First-principles data

## Ti-In compound Ti<sub>5</sub>In [No. 189]
r2SCAN results
unit-cell edge length a: 5.099 angstrom
cell parameter along the c axis: 4.758 angstrom

## Pd-Au-Ag compound Pd<sub>2</sub>Au<sub>8</sub>Ag [No. 12]
r2SCAN results
unit-cell edge length a: 14.65 angstrom
cell parameter along the b axis: 4.094 angstrom
cell parameter along the c axis: 6.464 angstrom
density: 16.88 g cm⁻³
average nearest-neighbor distance: 2.848 angstrom
β (conventional cell): 105.7 degrees

## hafnium palladium silicide HfPdSi [No. 62], tungsten-on-hafnium substitution, 25% W doping
r2SCAN results
unit-cell edge length a: 6.485 angstrom
cell parameter along the b axis: 3.827 angstrom
cell parameter along the c axis: 7.503 angstrom
average distance from the impurity site to the 15 nearest atoms: 2.977 angstrom
relative change in mean atomic volume: -3.159 %

## gupeiite (Fe<sub>3</sub>Si), molybdenum-on-iron substitution (next to 8 Fe), site fraction 1/24
r2SCAN results
unit-cell edge length a: 5.636 angstrom
average distance from the impurity site to the 8 nearest atoms: 2.476 angstrom
relative change in mean atomic volume: 0.665 %

## Ta3B2 [P4/mbm], W substituting for Ta (12-fold site), 1 in 18
r2SCAN results
unit-cell edge length a: 6.170 angstrom
cell parameter along the c axis: 3.283 angstrom
average distance from the impurity site to the 12 nearest atoms: 2.694 angstrom
relative change in mean atomic volume: -0.570 %

## WMoSSe<sub>3</sub> [No. 6]
HSE06+D3 results
unit-cell edge length a: 5.602 angstrom
cell parameter along the b axis: 3.234 angstrom
cell parameter along the c axis: 6.781 angstrom
density: 7.713 g cm⁻³
average nearest-neighbor distance: 2.450 angstrom
avg. distance from Se to its 3 NNs: 2.508 angstrom

## calcium titanium platinum silicide Ca<sub>2</sub>TiPt<sub>3</sub>Si<sub>4</sub> [No. 21], cobalt-on-platinum substitution (4-fold site), site fraction 1/9
r2SCAN results
unit-cell edge length a: 5.774 angstrom
cell parameter along the b axis: 5.782 angstrom
cell parameter along the c axis: 10.53 angstrom
average distance from the impurity site to the 4 nearest atoms: 2.439 angstrom
relative change in mean atomic volume: -0.916 %

## vanadium tantalum niobium carbide VTaNbC<sub>3</sub> [No. 107]
r2SCAN results
unit-cell edge length a: 3.102 angstrom
cell parameter along the c axis: 13.22 angstrom
density: 9.424 g cm⁻³
average nearest-neighbor distance: 2.142 angstrom
shortest interatomic distance: 2.116 angstrom

## Pd-Cu-In compound PdCu<sub>4</sub>In [No. 216]
r2SCAN results
unit-cell edge length a: 6.870 angstrom

## Ti2Fe2Rh2GaAl [P-4m2]
r2SCAN results
unit-cell edge length a: 4.190 angstrom
cell parameter along the c axis: 5.927 angstrom

## hafnium tantalum nitride HfTaN<sub>2</sub> [No. 164], tin-on-hafnium substitution, site fraction 1/9
r2SCAN results
unit-cell edge length a: 3.004 angstrom
cell parameter along the c axis: 5.904 angstrom
average distance from the impurity site to the 6 nearest atoms: 2.535 angstrom
relative change in mean atomic volume: 1.685 %

## VW<sub>2</sub>Ge<sub>3</sub>Si<sub>3</sub> [No. 107], indium-on-germanium substitution (next to 1 Ge, 4 Si, 1 V and 4 W), site fraction 1/12
r2SCAN results
unit-cell edge length a: 3.252 angstrom
cell parameter along the c axis: 24.15 angstrom
average distance from the impurity site to the 10 nearest atoms: 2.747 angstrom
relative change in mean atomic volume: 1.442 %

## InGeTe<sub>3</sub>, nanosheet
r2SCAN results
unit-cell edge length a: 7.180 angstrom
separation of the outermost nuclei along the surface normal: 3.796 angstrom

## Ca<sub>2</sub>Fe<sub>2</sub>Ge<sub>2</sub>N [No. 12], carbon-on-nitrogen substitution, site fraction 1/4
r2SCAN results
unit-cell edge length a: 10.69 angstrom
cell parameter along the b axis: 3.966 angstrom
cell parameter along the c axis: 6.935 angstrom
average distance from the impurity site to the 2 nearest atoms: 1.748 angstrom
relative change in mean atomic volume: 0.441 %

## Ag<sub>2</sub>CuSiS<sub>4</sub> [No. 82], aluminum-on-silicon substitution, site fraction 1/4
r2SCAN results
unit-cell edge length a: 5.584 angstrom
cell parameter along the c axis: 10.39 angstrom
average distance from the impurity site to the 4 nearest atoms: 2.244 angstrom
relative change in mean atomic volume: 0.598 %

## delta-WN [No. 187], silver-on-tungsten substitution, site fraction 1/18
r2SCAN results
unit-cell edge length a: 2.861 angstrom
cell parameter along the c axis: 2.916 angstrom
average distance from the impurity site to the 6 nearest atoms: 2.360 angstrom
relative change in mean atomic volume: 1.495 %